DFT results

Calculations on Al13TiO7N9 [Pm] with r2SCAN meta-GGA yield a net magnetization of 0.00 μ_B/atom. Calculations on nickel niobate [P4_2/mnm] with r²SCAN+U+rVV10 yield a net magnetization of 0.00 μ_B/atom.